## F out-diffusion at the Si/Ti-terminated TiSi(210) surface, axes b < c < a, the most weakly bound atom of an adsorbed layer of 10.3 F atoms/nm² (10 per cell), with the others left on the surface, from its most stable site 2.15 to 4.3 Å deep to that up to 2.15 Å deep
rev-vdW-DF2 results
remark: not checked against measurements; not the effective barrier, as the route passes a lower minimum that would trap the atom
energy of the saddle point relative to the starting site (without zero-point energy): 0.82 eV

## inward S diffusion step at the NiSi(111) surface terminated by Ni and Si, b < a < c setting, S coverage 1.3 nm⁻², lowest-energy site ≤ 2.15 Å deep → lowest-energy site 2.15–4.3 Å deep
BEEF-vdW on rescaled rev-vdW-DF2 geometries results
remark: not checked against measurements; a whole plane shifted sideways, so it may depend on the slab's size; metastable, as a structure with a displaced host atom lies over 1 eV lower; the saddle leads to a state with a displaced host atom; not the effective barrier, as the route passes a lower minimum that would trap the atom
energy of the saddle point relative to the starting site (without zero-point energy): 0.00 eV

## O diffusion into the stepped Rh(211) surface, 9.9 at./nm² of adsorbed O (7 per simulation cell), weakest-bound atom migrating from the shallower (≤ 2.15 Å) to the deeper (2.15–4.3 Å) subsurface region, most stable site in each, others as surface spectators
rev-vdW-DF2 results
remark: not checked against measurements; metastable, as a structure with another adatom moved lies lower; a whole plane shifted sideways, so it may depend on the slab's size; a lower route may have been missed; not the effective barrier, as the route passes a lower minimum that would trap the atom
energy of the saddle point relative to the starting site (without zero-point energy): 2.07 eV

## penetration of atomic oxygen into the aluminum-terminated (100) surface of NiAl, 10.6 at./nm² of adsorbed O (7 per simulation cell), weakest-bound atom migrating from the shallower (≤ 2.15 Å) to the deeper (2.15–4.3 Å) subsurface region, most stable site in each, others as surface spectators
rev-vdW-DF2 results
remark: not checked against measurements; the layer reconstructs the surface, and other reconstructions may be lower; a whole plane shifted sideways, so it may depend on the slab's size; metastable, as a structure with a displaced host atom lies lower; the saddle leads to a state with a displaced host atom; not the effective barrier, as the route passes a lower minimum that would trap the atom
energy of the saddle point relative to the starting site (without zero-point energy): 1.57 eV

## outward P diffusion at CoSi2(111) (Si-terminated), 2.0 at./nm² of P, subsurface-to-surface migration between the most stable sites, starting depth up to 2.58 Å
r2SCAN+rVV10 on rescaled rev-vdW-DF2 geometries results
remark: not checked against measurements; the thin clean slab is slightly more stable with its upper planes slid; metastable, as a structure with a displaced host atom lies over 1 eV lower; the saddle leads to a state with a displaced host atom; not the effective barrier, as the route passes a lower minimum that would trap the atom
energy of the saddle point relative to the starting site (without zero-point energy): 0.04 eV

## O in-diffusion at θ-CuAl2(001) (Al termination), 5.5 at./nm² of adsorbed O (4 per simulation cell), weakest-bound atom migrating from the shallower (≤ 2.15 Å) to the deeper (2.15–5 Å) subsurface region, most stable site in each, others as surface spectators
BEEF-vdW on rescaled rev-vdW-DF2 geometries results
remark: not checked against measurements; not the effective barrier, as the route passes a lower minimum that would trap the atom
energy of the saddle point relative to the starting site (without zero-point energy): 1.48 eV

## outward O diffusion at ScSi(010) (Sc-terminated), axes c < a < b, the most weakly bound atom of an adsorbed layer of 10.3 O atoms/nm² (6 per cell), with the others left on the surface, from its most stable site up to 2.15 Å deep to that on the surface
BEEF-vdW on rescaled rev-vdW-DF2 geometries results
remark: not checked against measurements; a whole plane shifted sideways, so it may depend on the slab's size; metastable, as a structure with another adatom moved lies lower; the saddle leads to a state with another adatom moved; not the effective barrier, as the route passes a lower minimum that would trap the atom
energy of the saddle point relative to the starting site (without zero-point energy): 0.12 eV

## outward diffusion of N at the Si/Ti-terminated C54-TiSi2(131) surface, axes a < b < c, 1.4 N atoms/nm², from its most stable site 2.15 to 4.3 Å deep to that up to 2.15 Å deep
r2SCAN+rVV10 on rescaled rev-vdW-DF2 geometries results
remark: not checked against measurements; not the effective barrier, as the route passes a lower minimum that would trap the atom
energy of the saddle point relative to the starting site (without zero-point energy): 0.83 eV

## outward diffusion of Cl at the Al/Sc-terminated Al3Sc(111) surface, 1.1 Cl atoms/nm², from its most stable site 2.15 to 4.3 Å deep to that on the surface
BEEF-vdW on rescaled rev-vdW-DF2 geometries results
remark: not checked against measurements; a host atom moved far off its site; the saddle leads to a state with a displaced host atom; not the effective barrier, as the route passes a lower minimum that would trap the atom
energy of the saddle point relative to the starting site (without zero-point energy): 0.12 eV

## N out-diffusion at the Al/Rh-terminated RhAl(110) surface, weakest-bound of 4 N adatoms per supercell (5.3 atoms/nm²), from its preferred site 2.15 to 4.3 Å below the surface to its preferred subsurface site in the top 2.15 Å, others still adsorbed
RPBE on rescaled rev-vdW-DF2 geometries results
remark: not checked against measurements; not the effective barrier, as the route passes a lower minimum that would trap the atom
energy of the saddle point relative to the starting site (without zero-point energy): 0.74 eV

## inward transport of atomic sulfur at the silicon-terminated (112) facet of MoSi2 in its tetragonal form, 1.2 S atoms/nm², from the lowest-energy site within 2.15 Å below the surface to the lowest-energy site at a depth of 2.15–4.3 Å
r2SCAN+rVV10 on rescaled rev-vdW-DF2 geometries results
remark: not checked against measurements; metastable, as a structure with a displaced host atom lies over 1 eV lower; the saddle leads to a state with a displaced host atom; not the effective barrier, as the route passes a lower minimum that would trap the atom
energy of the saddle point relative to the starting site (without zero-point energy): 2.46 eV

## inward O diffusion step at the IrAl(110) surface terminated by Al and Ir, 9.8 at./nm² of adsorbed O (5 per simulation cell), weakest-bound atom migrating from the shallower (≤ 2.15 Å) to the deeper (2.15–4.3 Å) subsurface region, most stable site in each, others as surface spectators
RPBE on rescaled rev-vdW-DF2 geometries results
remark: not checked against measurements; the saddle leads to a state with a displaced host atom; not the effective barrier, as the route passes a lower minimum that would trap the atom
energy of the saddle point relative to the starting site (without zero-point energy): 2.37 eV

## P migration toward the surface in the Al-terminated γ-TiAl(110) slab, indices of the four-atom cell, 1.5 P atoms/nm², from its most stable site up to 2.15 Å deep to that on the surface
BEEF-vdW on rescaled rev-vdW-DF2 geometries results
remark: not checked against measurements; the saddle leads to a state with a displaced host atom; not the effective barrier, as the route passes a lower minimum that would trap the atom
energy of the saddle point relative to the starting site (without zero-point energy): 0.33 eV

## outward S diffusion at NiSi2(111) (Si-terminated), 2.0 × 10¹⁴ S atoms/cm², migration from the most favorable site 2.58–5.16 Å deep to the most favorable one no deeper than 2.58 Å
rev-vdW-DF2 results
remark: not checked against measurements; a whole plane shifted sideways, so it may depend on the slab's size; not the effective barrier, as the route passes a lower minimum that would trap the atom
energy of the saddle point relative to the starting site (without zero-point energy): 0.48 eV

## O diffusion toward the bulk at the W(110) surface, 10.5 at./nm² of adsorbed O (6 per simulation cell), weakest-bound atom migrating from the shallower (≤ 2.15 Å) to the deeper (2.15–4.3 Å) subsurface region, most stable site in each, others as surface spectators
r2SCAN+rVV10 on rescaled rev-vdW-DF2 geometries results
remark: not checked against measurements; not the effective barrier, as the route passes a lower minimum that would trap the atom
energy of the saddle point relative to the starting site (without zero-point energy): 1.63 eV

## outward diffusion of O at the Al-terminated Al3Ta(110) surface, the most weakly bound atom of an adsorbed layer of 4.3 O atoms/nm² (3 per cell), with the others left on the surface, from its most stable site 2.15 to 5 Å deep to that up to 2.15 Å deep
BEEF-vdW on rescaled rev-vdW-DF2 geometries results
remark: not checked against measurements; not the effective barrier, as the route passes a lower minimum that would trap the atom
energy of the saddle point relative to the starting site (without zero-point energy): 0.36 eV